DFT results

Q: What does r2SCAN give for a (111) slab of CdRh2S4 [No. 227]?
A: The E_surf is 1.06 J m-2.

Task: estimate the full matrix elements in PBEsol, on HSE06's bands result for AgZn2AlO4 [No. 121].
Answer: mobility of electrons from a full-matrix-element calculation 160 cm² V⁻¹ s⁻¹

Task: estimate the TASK result for NaCdPO4 [No. 62].
Answer: computed offset of the lowest direct gap above the band gap from the TASK meta-GGA 0.00 eV

Task: estimate the r2SCAN result for a (11-21) slab of ThMnCo4 [No. 187].
Answer: vacuum work function 3.76 eV